First-principles data

Formula, Method, Ideal work of separation (W_sep) [J m-2], Closest atomic contact across the interface [Å], Contact potential across the interface [eV]
"Fm3̄m NiSi₂(110)/Im3̄m W(110), lattice match 3", r2SCAN+rVV10, 4.17, 2.48, -0.385